First-principles data

We ran r2SCAN+rVV10 on the (21-30) RaZrS3 surface (P63/mmc) and found that its specific surface energy is 0.5 J m⁻².
When GaAsSe (R-3m) (temperature: 600, bands: hse06, carriers: electrons, doping: 19) is calculated with AMSET without the carriers' screening of phonons (r2SCAN's bands fitted to HSE06's, with spin-orbit coupling), the AMSET thermopower at n = 10¹⁹ cm⁻³ and T = 600 K is -418 μV/K, the AMSET-calculated power factor (PF) at 600 K, maximised over electron concentration is 55.0 μW/(cm K²), the peak n-type thermoelectric power factor S²σ at 600 K along the most favorable axis, from AMSET is 61.6 μW/(cm K²), the n-type power factor anisotropy at 600 K (AMSET, best-axis peak over worst-axis value at the same doping) is 1.5 and the maximum n-type thermoelectric figure of merit at 600 K for an assumed κL is 1.65.
We ran PBEsol on SrPtAg4 (P-6m2) and found that its crystallographic density Dx is 9.84 g/cm^3, its formation energy with respect to competing phases is 40 meV atom⁻¹ and its DOS(EF) is 0.28 per eV per atom.
We ran HSE06 on Ru2HfGe (Fm-3m) and found that its theoretical energy band gap is 0.5 eV.
When Ac5Sn3O (P63/mcm) is calculated with r2SCAN+rVV10, the theoretical energy band gap is 0.0 eV.
We ran r2SCAN on AgAsSe (Pnma) and found that its crystallographic density Dx is 5.66 g/cm^3, its formation energy with respect to competing phases is 31 meV atom⁻¹, its cohesive energy (E_coh) is 2.84 eV atom⁻¹ and its DOS(EF) is 0.07 per eV per atom.
We ran PBEsol, with HSE06's band energies on CdBeS2 (I-42d) (carriers: holes) and found that its percentage of hole resistivity due to acoustic phonon scattering (rounded to the nearest 5%) is 5 % and its hole density-of-states effective mass (HSE06 bands) is 0.94 m_0.
When CsZn2SiAs3 (P42/mmc) is calculated with r2SCAN, the mean atomic volume is 24 Å3/atom.
We ran r2SCAN on SnVO2 (R-3m) and found that its crystallographic density Dx is 6.19 g/cm^3, its formation energy with respect to competing phases is 133 meV atom⁻¹, its cohesive energy (E_coh) is 5.29 eV atom⁻¹ and its DOS(EF) is 0.19 per eV per atom.
We ran r2SCAN on CaNiH3 (Pm-3m) and found that its lowest plasma energy Ep over electric-field directions is 5.23 eV, its ratio of the two largest principal plasma energies (smaller/larger) is 1, its integrated solar absorptance A_sol of an optically flat surface is 39 %, its daylight transmittance at a film thickness of 200 nm is 6 %, its plasmonic figure of merit −ε′/ε″ at 555 nm is 0.00 and its reflectivity R(λ = 555 nm) is 13 %.
When NaLi2BaYCd2Sb4 (P21/m) is calculated with r2SCAN, the crystallographic density Dx is 5.32 g/cm^3 and the cohesive energy (E_coh) is 2.88 eV atom⁻¹.
When the (132) ordered Cd0.75Zn0.25SnAs2 surface (P-4) is calculated with r2SCAN+rVV10, the specific surface energy is 0.8 J m⁻².